Computed values

atomic O adsorbed on Ir(111) precovered with 1.9 hfac per nm², 1.61 nm² cell, hfac: hexafluoroacetylacetonate
functional: RPBE//rev-vdW-DF2
remark: the same calculation in rev-vdW-DF2 missed its lab check on clean surfaces; the clean surface's cell may differ in width
coverage-induced change in adsorption energy from the clean surface (positive if weaker): 0.19 eV